Simulation summary

| formula | space group | case | functional | remark | result | experimental value |
|---|---|---|---|---|---|---|
| rhombohedral ordered Mg0.5Hg0.25Zn0.25Te | R3m | - | DFT (PBE) | - | hole mass (harmonic mean over directions) 0.177 m_e | - |
| tetragonal Ga2BiLaO6 | P4/mmm | pressure: 12 GPa | DFT (PBE) | doubtful | hole mass (harmonic mean over directions) 1.251 m_e | - |
| orthorhombic SnZrPb2O6 | Pmm2 | -0.5% biaxial strain parallel to (001) | optB88-vdW | - | hole mass (harmonic mean over directions) 0.678 m_e | - |
| ordered InTe0.5Se0.5 | - | 2D sheet | r²SCAN+D3(BJ) | - | hole mass (harmonic mean over directions) 0.238 m_e | - |
| ReVS4 | - | 2D sheet | GLLB-SC | - | hole mass (harmonic mean over directions) 2.993 m_e | - |
| wurtzite gallium phosphide | - | +2.4% uniaxial strain parallel to [11-20] | DFT (PBEsol) | - | hole mass (harmonic mean over directions) 0.253 m_e; energy relative to the unstrained cell 4.667 meV/atom; uniaxial stress, positive in tension 3.185 GPa | unstrained GaP (sphalerite, F-43m): hole mass = 0.67 m_e |
| BaCd2P2 | P-3m1 | +0.5% biaxial strain in the (11-20) plane | DFT (r2SCAN) | - | hole mass (harmonic mean over directions) 0.191 m_e | - |
| monoclinic ordered Ge0.5Si2.5N4 | Pm | +1.6% biaxial strain parallel to (010) | DFT-LDA | doubtful | hole mass (harmonic mean over directions) 1.278 m_e | - |
| rhombohedral MnCaC2O6 | R-3 | - | DFT (PBEsol) | doubtful | hole mass (harmonic mean over directions) 3.567 m_e | - |
| trigonal Sn2HfO6 | P-3m1 | - | DFT (PBEsol) | - | hole mass (harmonic mean over directions) 1.349 m_e | - |
| orthorhombic AuK2F5 | Cmcm | - | r²SCAN+D4+SOC | doubtful | hole mass (harmonic mean over directions) 2.822 m_e | - |
| tetragonal Ti3CaBa2O9 | P4/mmm | - | DFT-LDA | doubtful | hole mass (harmonic mean over directions) 1.196 m_e | - |